First-principles data

We ran r2SCAN on Na5UO5 in C2/m and found that its B_0 is 70 GPa.

When BaMg11Au in C2/m is calculated with r2SCAN, for the best-conducting or the mean polarisation, the first plasmon energy E_p (best-conducting or mean polarisation) is 10.04 eV.

When La2PtO4 in I4/mmm is calculated with r2SCAN, the shear modulus μ is 65 GPa and the tensile modulus is 170 GPa.

We ran r2SCAN on the RbBiZnTe3 (132) surface in #63 and found that its specific surface energy is 0.23 J/m2.

When orthorhombic BaCu2Se2 is calculated with r2SCAN, the magnetic moment is 0.00 μB per atom.

We ran r2SCAN+rVV10 on Ba3SiO5 in #140 and found that its E_form is -3.23 eV atom⁻¹.

When LaAu3Si2 in #63 is calculated with r2SCAN, for the best-conducting or the mean polarisation (remark: above a zero of ε1 at 1.70 eV that is too damped to count), the first plasmon energy E_p (best-conducting or mean polarisation) is 13.27 eV.

We ran AMSET without the carriers' screening of phonons (r2SCAN's bands fitted to HSE06's, with spin-orbit coupling) on ZnBeO2 in #122 and found that its POP share of the total hole scattering rate at 900 K (pure crystal) is 97 %, its thermoelectric power factor (PF) anisotropy ratio, best/worst axis, with hole doping optimized for the best axis (AMSET, T = 900 K) is 1.3, its maximum p-type power factor along the best axis at 900 K from AMSET is 6.5 μW/(cm K²), its AMSET-predicted p-type electrical conductivity at a carrier density of 10¹⁹ cm⁻³ and T = 900 K is 1 S/cm and its hole mobility at p = 10¹⁹ cm⁻³ and 900 K (AMSET) is 1 cm²/(V s).

We ran r2SCAN, with independent particles on Ni5Ru2 in C2/c and found that its k_film(248 nm) is 2.47 and its index of refraction of the film at 248 nm is 1.10.

When Cu5VO6(AsO4) in P21/c is calculated with r2SCAN+U, the IR intensity of the strongest mode is 1361 km/mol per formula unit, the volume-normalised total infrared band strength is 57.56 km/mol per Å³, the strongest IR peak intensity normalized to the sum of all IR intensities is 12 % and the highest Γ-point phonon frequency without LO–TO splitting is 998 cm^-1.

When MgGa2Te2S2 in P-3m1 is calculated with MPB, on r2SCAN+rVV10 with the gap of HSE06, the min. pitch of two adjacent waveguides operating at 1310 nm is 1253 nm.

We ran r2SCAN on the (100) surface of KCaBiCl6 in P21 (remark: perhaps lowered by a distortion) and found that its specific surface energy is 0.20 J/m2.

We ran PBEsol, Reuss's bound at 300 K on ZrTi5N4 in C2/m and found that its bulk modulus in the Reuss approximation at 300 K calculated with the PBEsol functional is 204.0 GPa.

When Sm3Rh3Al in Cmcm is calculated with a learned potential, harmonic, on a structure that the potential relaxed and DFT didn't, the minimum optical mode frequency at Γ from a machine-learning force field (MLFF, imaginary modes negative) is 35 cm^-1, the MLIP highest zone-center phonon frequency without the non-analytical correction is 349 cm^-1, the phonon ω_min over cell-doubling q (ML potential, < 0 if imaginary) is 20 cm^-1, the most negative phonon frequency (MLIP, 0 if no imaginary modes) is 0 cm^-1, the highest phonon frequency from a machine-learned interatomic potential is 358 cm^-1 and the average vibrational frequency calculated with a machine-learned force field is 126 cm^-1.

When zircon GdVO4 is calculated with r2SCAN+U with the gap of HSE06, with independent particles, the k_film(193 nm) is 0.86 and the index of refraction of the film at 193 nm is 2.35.

We ran HSE06 on RbNaTa2O6 in #123 and found that its computed minimum vertical gap between the valence and conduction bands is 3.80 eV.